Computed values

Ca8Pd2Zn (space group Cm, monoclinic) was studied in r2SCAN meta-GGA (remark: elastically unstable), where its C11 equals 46.6 GPa, its C12 equals 18.3 GPa, its C13 equals 16.6 GPa, its C22 equals 50.6 GPa, its C23 equals 15.3 GPa and its C33 equals 33.0 GPa. HfZr2Ni4As4 (space group Pm) was studied in r2SCAN meta-GGA, where its C11 equals 219 GPa, its C12 equals 96.2 GPa, its C13 equals 99.3 GPa, its C22 equals 232 GPa, its C23 equals 112 GPa and its C33 equals 253 GPa. tantalum dioxyfluoride (space group Imma, orthorhombic) was studied in r2SCAN meta-GGA, where its C44 equals 52.0 GPa, its C55 equals 170 GPa and its C66 equals 51.7 GPa. Within r2SCAN meta-GGA, LaTa3O9 (space group P21/m, monoclinic) is found to have a C46 of -2.1 GPa. Cu5Sn2Te7 (space group C2) was studied in r2SCAN+rVV10, where its C44 equals 28.1 GPa, its C55 equals 19.0 GPa, its C66 equals 29.0 GPa, its C15 equals -7.6 GPa, its C25 equals 0.5 GPa and its C35 equals 6.4 GPa. Within r2SCAN meta-GGA, YTi2Co2 (space group I4/mmm) is found to have a C11 of 170 GPa, a C12 of 123 GPa, a C13 of 98.9 GPa, a C33 of 178 GPa, a C44 of 38.8 GPa and a C66 of 70.9 GPa. WSb2O6 (space group P-1, triclinic) was studied in r2SCAN meta-GGA, where its C44 equals 32.8 GPa, its C55 equals 32.7 GPa, its C66 equals 45.1 GPa, its C14 equals 0.0 GPa, its C15 equals 3.5 GPa and its C16 equals 15.2 GPa. Within r2SCAN+rVV10, C12H12Eu2O16 (space group P-1, triclinic) is found to have a C45 of 9.0 GPa, a C46 of 8.9 GPa and a C56 of 5.3 GPa. CuS2O5 (space group C2/c) was studied in r2SCAN+rVV10, where its C11 equals 38.7 GPa, its C12 equals 8.5 GPa, its C13 equals 12.0 GPa, its C22 equals 37.6 GPa, its C23 equals 30.8 GPa and its C33 equals 42.8 GPa. YAgAu2Zn2 (space group P-3m1, trigonal) was studied in r2SCAN meta-GGA, where its C11 equals 178 GPa, its C12 equals 92.0 GPa, its C13 equals 74.9 GPa, its C33 equals 112 GPa, its C44 equals 29.8 GPa and its C14 equals -0.8 GPa. LaNiRhSi2 (space group P4/nmm, tetragonal) was studied in r2SCAN meta-GGA, where its C11 equals 258 GPa, its C12 equals 85.4 GPa, its C13 equals 94.2 GPa, its C33 equals 194 GPa, its C44 equals 99.4 GPa and its C66 equals 82.3 GPa. C8H12Br2Se (space group C2/c, monoclinic) was studied in r2SCAN+rVV10, where its C44 equals 4.9 GPa, its C55 equals 5.5 GPa, its C66 equals 9.8 GPa, its C15 equals 2.0 GPa, its C25 equals -0.1 GPa and its C35 equals -0.8 GPa. Within r2SCAN meta-GGA, NaEr(SO4)2 (space group P21/m, monoclinic) is found to have a C44 of 20.2 GPa, a C55 of 33.9 GPa, a C66 of 19.7 GPa, a C15 of 0.4 GPa, a C25 of 6.6 GPa and a C35 of 8.2 GPa. Within r2SCAN+rVV10, C18H6Ca3O12 (space group R-3, rhombohedral) is found to have a C15 of 1.6 GPa. Within r2SCAN meta-GGA, SnIrS (space group P21/c, monoclinic) is found to have a C44 of 71.8 GPa, a C55 of 58.1 GPa, a C66 of 85.4 GPa, a C15 of -1.8 GPa, a C25 of -15.9 GPa and a C35 of -26.5 GPa. Within r2SCAN meta-GGA, SrPdP2O7 (space group Imma, orthorhombic) is found to have a C44 of 46.1 GPa, a C55 of 26.3 GPa and a C66 of 19.2 GPa. Within r2SCAN meta-GGA, Ca2La3Sb3O14 (space group R-3m) is found to have a C11 of 275 GPa, a C12 of 98.6 GPa, a C13 of 99.4 GPa, a C33 of 239 GPa, a C44 of 87.3 GPa and a C14 of 13.3 GPa. Within r2SCAN meta-GGA, jarlite-type Na2Sr7Al6F34 is found to have a C44 of 33.0 GPa, a C55 of 37.3 GPa, a C66 of 42.3 GPa, a C15 of 0.8 GPa, a C25 of 2.9 GPa and a C35 of -6.9 GPa. Within r2SCAN meta-GGA, TaNb2In (space group Cmmm, orthorhombic) is found to have a C11 of 221 GPa, a C12 of 157 GPa, a C13 of 112 GPa, a C22 of 205 GPa, a C23 of 102 GPa and a C33 of 248 GPa. Ba6SeS3Br2 (space group C2/m, monoclinic) was studied in r2SCAN+rVV10, where its C11 equals 68.8 GPa, its C12 equals 21.8 GPa, its C13 equals 32.5 GPa, its C22 equals 69.0 GPa, its C23 equals 32.5 GPa and its C33 equals 57.3 GPa. Tl2Mn(H2P2O7)2·2H2O (space group P-1, triclinic) was studied in r2SCAN+U, where its C44 equals 8.9 GPa, its C55 equals 6.1 GPa, its C66 equals 7.6 GPa, its C14 equals 0.2 GPa, its C15 equals 1.7 GPa and its C16 equals 7.7 GPa. CaNiSc4O8 (space group R3m, rhombohedral) was studied in r2SCAN+U, where its C11 equals 251 GPa, its C12 equals 119 GPa, its C13 equals 108 GPa, its C33 equals 214 GPa, its C44 equals 37.9 GPa and its C14 equals 17.0 GPa. C10H16CoO10 (space group P-1) was studied in r2SCAN+U+rVV10, where its C11 equals 60.3 GPa, its C12 equals 15.4 GPa, its C13 equals 37.0 GPa, its C22 equals 31.3 GPa, its C23 equals 14.5 GPa and its C33 equals 52.2 GPa. Within r2SCAN+rVV10, Bi4Se2S (space group R-3m) is found to have a C11 of 83.2 GPa, a C12 of 29.2 GPa, a C13 of 27.5 GPa, a C33 of 36.3 GPa, a C44 of 22.8 GPa and a C14 of 12.7 GPa. Na3OsO4(OH)2 (space group P21/m, monoclinic) was studied in r2SCAN meta-GGA, where its C46 equals 8.7 GPa. Within r2SCAN+rVV10, Ba2Ti3S8 (space group C2/m, monoclinic) is found to have a C46 of 2.6 GPa. Within r2SCAN meta-GGA, CsNi(SCN)3 (space group P21/c, monoclinic) is found to have a C46 of 1.3 GPa. Within r2SCAN meta-GGA, Sr2Ni3PdAs4 (space group P-4m2, tetragonal) is found to have a C11 of 150 GPa, a C12 of 66.0 GPa, a C13 of 76.4 GPa, a C33 of 161 GPa, a C44 of 52.8 GPa and a C66 of 34.3 GPa. Hf4AuIn (space group P4/mmm) was studied in r2SCAN meta-GGA, where its C11 equals 214 GPa, its C12 equals 39.7 GPa, its C13 equals 96.4 GPa, its C33 equals 157 GPa, its C44 equals 80.9 GPa and its C66 equals 42.2 GPa. Within r2SCAN+rVV10, GaTeSe2 (space group Pm) is found to have a C11 of 35.4 GPa, a C12 of 15.1 GPa, a C13 of 8.4 GPa, a C22 of 73.0 GPa, a C23 of 12.9 GPa and a C33 of 43.5 GPa. V6MoSi (space group Pm-3, cubic) was studied in r2SCAN meta-GGA, where its C11 equals 307 GPa, its C12 equals 155 GPa and its C44 equals 73.7 GPa. Within r2SCAN meta-GGA, La3Au2Ga4 (space group C2/m, monoclinic) is found to have a C44 of 42.8 GPa, a C55 of 34.9 GPa, a C66 of 49.6 GPa, a C15 of -15.5 GPa, a C25 of -2.0 GPa and a C35 of -17.5 GPa.